First-principles data

ordered LaPSe0.5S0.5 [Pnma, No. 62]; PBE0; calculated band gap 1.47 eV
Ca2PtAl3 [R-3m, No. 166]; rev-vdW-DF2; density of states within about 0.4 eV of the Fermi level 0.473 states/eV per atom
Ca2MgS3 [Immm, No. 71], (100) surface plane, d_slab = 11.6 Å; LDA; electron affinity 3.12 eV
Co4Pd [R-3m, No. 166], (10-11) surface plane, d_slab = 8.8 Å; PBEsol; density of states within about 0.2 eV of the Fermi level 1.087 states/eV per atom; spin polarisation near the Fermi level -68.89 %; largest spin moment on one atom 1.973 μB
W3Se5Te [Cm, No. 8]; LC-ωPBE; calculated band gap 5.35 eV
ZrSi2 [P21/m, No. 11]; vdW-DF2; density of states within about 0.4 eV of the Fermi level 0.316 states/eV per atom
Y2TiMnGa2B [Cm, No. 8]; MACE-MPA-0 (machine-learned potential); transverse speed of sound in a polycrystal 2.383 km/s; elastic Debye temperature 297.5 K
Sc2Te3 [P-1, No. 2], neutral copper interstitial (Cu_i), 30-atom supercell; PBEsol; calculated gap between filled and empty levels 0.000 eV